DFT results

stannite Cu2HgSnTe4 was studied in r2SCAN+rVV10, where its volume equals 29.8 Å³/atom.

Within r2SCAN+rVV10, triclinic Hg8Zn3RuTe12 (P1, no. 1) is found to have a shear modulus of 12 GPa and a Young's modulus of 32 GPa.

Within r²SCAN, orthorhombic LuMgGaS4 (Imma, no. 74) is found to have a volume of 21.6 Å³/atom.

Bi2ZrO5 (Pnma) was studied in evGW0 from r2SCAN, where its least direct gap by evGW0 equals 2.68 eV.

Within r²SCAN, a (001)-oriented B33 ZrAl surface is found to have a surface energy of 1.82 J/m2.

Within r²SCAN, Ca3Ag2Sn (P-3m1) is found to have a volume of 26.0 Å³/atom.

Within HSE06, tetragonal CrZn15Ge16P32 (I-4, no. 82) is found to have a volume of 20.2 Å³/atom.

Within r²SCAN, a (10-14)-oriented rhombohedral ordered Hf0.5Ti0.5C surface (R-3m, no. 166) (remark: on (10−14), N next to Hf, H to C) is found to have an energy of NH3's fragments side by side in r2SCAN of -0.58 eV.

Experimentally, GaP (F-43m) has a surface energy of 2 J/m² (single crystal, (111) face, indentation bend fracture). 2H-GaP was studied in r²SCAN, where its flatness of the equilibrium shape equals 1, its share of the equilibrium shape on its main form of face equals 39.7 % and its mean surface energy of the equilibrium shape equals 0.88 J/m².

Within r²SCAN, the (112) surface of ThPd2Si2 (I4/mmm) is found to have a work function of 4.06 eV.

rhombohedral InSiSe3 (R-3, no. 148) was studied in HSE06 with spin-orbit coupling, where its calculated band gap equals 1.73 eV.

tetragonal ordered Mg0.2Cd0.8Te (I-4m2, no. 119) was studied in the study of doping limits (r2SCAN, against HSE06's band edges), where its n-type doping limit below the conduction-band bottom equals -0.29 eV and its p-type doping limit above the valence-band top equals -0.04 eV.

Within r2SCAN+U, monoclinic LiCrSi2O6 (C2/c, no. 15) (remark: the magnetic order is undecided) is found to have a net magnetic moment of 0.00 μB/atom.

Mn3As (Cmcm) was studied in r²SCAN, where its energy of the cheapest swap of two unlike atoms equals 2.47 eV.

An interstitial Mn atom in dolomite-type SrSn(BO3)2 was studied in r2SCAN, against HSE06's band edges, where its defect's donor level, below the conduction-band bottom equals 2.68 eV, its defect's acceptor level, above the valence-band top equals 5.53 eV and its defect's deepest level, from the nearer band edge equals 2.68 eV.

Within r²SCAN, monoclinic Zn3Te2Se (Cc, no. 9) (remark: no self-trapped carrier was found) is found to have a hole self-trapping energy of 0.00 eV.

Within r2SCAN+rVV10, a (100)-oriented cubic ordered In0.875Al0.125As surface (F-43m, no. 216) is found to have a surface energy of 0.88 J/m2.

rhombohedral PdPt2Bi2 (R-3m, no. 166) was studied in r2SCAN+rVV10, where its net magnetic moment equals 0.00 μB/atom.

trigonal ordered AgIn0.5Al0.5O2 (P-3m1, no. 164) was studied in r²SCAN, where its volume equals 12.8 Å³/atom.

tetragonal AuCd8Zn7Sn16Sb32 (P-4, no. 81) was studied in r2SCAN+rVV10, where its net magnetic moment equals 0.00 μB/atom.

orthorhombic LaIrCu (Pnma, no. 62) was studied in r²SCAN, where its net magnetic moment equals 0.00 μB/atom.

UNb2O7 (Cmcm) was studied in r²SCAN, where its bulk modulus equals 193 GPa.

orthorhombic Y3Ge5 was studied in r2SCAN, with faces that a learned potential relaxed and DFT didn't, where its formation energy of a 5 nm particle, from slabs that a learned potential relaxed and DFT didn't equals -0.585 eV per atom.

Within HSE06, orthorhombic Ca(VO)2(PO4)2 (Fdd2, no. 43) is found to have a formation energy of -2.66 eV/atom.